Simulation summary

- N in place of one Ti atom 4.2 Å below the TiN(100) surface, N relaxes off the site: rev-vdW-DF2 (remark: run without spin, though it may be magnetic) height of N relative to the top atomic plane of the clean surface -2.95 angstrom, off-site relaxation distance of nitrogen 1.30 angstrom, N–N separation to the closest nitrogen atom 1.36 angstrom, atoms-in-molecules (AIM) charge of nitrogen -0.73 e, largest atomic displacement in the host lattice 0.55 angstrom
- single N dopant replacing a host atom 2.2 Å under the Rh(111) surface, N moves off-site on relaxation: rev-vdW-DF2 height of N relative to the top atomic plane of the clean surface -0.90 angstrom, off-site relaxation distance of nitrogen 2.03 angstrom, distance from the nitrogen atom to its nearest rhodium neighbor 1.92 angstrom, atoms-in-molecules (AIM) charge of nitrogen -0.76 e, largest atomic displacement in the host lattice 0.19 angstrom